Calculations on hexagonal Li8TiO6 (lithium titanium oxide) (space group P63cm) with rigid-ion Morse (force field) yield a bulk modulus of 103 GPa.
Calculations on orthorhombic Fe-Co-Ni compound Fe6Co5Ni (space group Pmmm) with MACE-MPA-0 (machine-learned potential) yield a bulk modulus of 201 GPa.
With SevenNet-l3i5 (machine-learned potential), we obtain for tetragonal ordered InSb0.5As0.5 (space group P-4m2) a bulk modulus of 41 GPa.
Calculations on monoclinic Pt-Pd-Co compound PtPdCo2 (space group C2/m) with MACE-MPA-0 (machine-learned potential) yield a bulk modulus of 194 GPa.
Calculations on monoclinic Zr3GeO8 (space group P2/m) with rigid-ion Morse (force field) yield a bulk modulus of 267 GPa.
Calculations on rhombohedral TiSiO4 (space group R-3m) with rigid-ion Morse (force field) yield a bulk modulus of 107 GPa.
Calculations on trigonal Pd-Mg compound Pd2Mg3 (space group P-3m1) with PET-MAD-S 1.6 (machine-learned potential) yield a bulk modulus of 70 GPa.
Calculations on BaCaZn2Ge2 (space group P-6m2) with PBE yield a bulk modulus of 43 GPa.
When BaO (Fm-3m) is measured, the bulk modulus is 72 GPa (rock salt, 280 K, adiabatic, Hill average of single-crystal constants, ultrasonic pulse). Calculations on rock-salt BaO (space group Fm-3m) with r2SCAN yield a bulk modulus of 75 GPa.
Calculations on hexagonal TiWAlC (titanium tungsten aluminum carbide) (space group P-6m2) (P-6m2-ordered, unlike-pair fraction 0%) with PET-MAD-S 1.6 (machine-learned potential) yield a bulk modulus of 159 GPa.
With MACE-MPA-0 (machine-learned potential), we obtain for Au2InAl3 (space group Fmm2) a bulk modulus of 85 GPa.
In experiments on HfN (Fm-3m), the bulk modulus is 306 GPa (rock salt). Calculations on rock-salt HfN (space group Fm-3m) with PBE yield a bulk modulus of 270 GPa.
In the lab, Si (Fd-3m) shows a bulk modulus of 98 GPa (diamond). With PBE, we obtain for Si a bulk modulus of 89 GPa.
With r2SCAN, we obtain for InGaPSb (space group R3m) a bulk modulus of 60 GPa.
Calculations on HfTa3Al2C2 (space group P3m1) with MACE-MPA-0 (machine-learned potential) yield a bulk modulus of 186 GPa.
Calculations on tetragonal ordered NaCl0.8Br0.2 (space group I4/mmm) with PBEsol yield a bulk modulus of 25 GPa.